[DFT (r2SCAN)] Ba2NbF8 [Cm]: elastic stiffness C44 = 34.3 GPa, elastic stiffness C55 = 35.4 GPa, elastic stiffness C66 = 37.1 GPa, elastic stiffness C15 = -9.1 GPa, elastic stiffness C25 = -2.5 GPa, elastic stiffness C35 = -6.9 GPa
[DFT (r2SCAN)] ordered BaGa0.5Al3.5 [P-4m2]: barium 5p occupation number per atom = 5.9, EF-referenced center of mass of the occupied Ba 5p partial DOS = -13.65 eV, gallium 4s occupation number per atom = 1.2, EF-referenced center of mass of the occupied Ga 4s partial DOS = -6.32 eV, gallium 4p occupation number per atom = 2.3, EF-referenced center of mass of the occupied Ga 4p partial DOS = -3.09 eV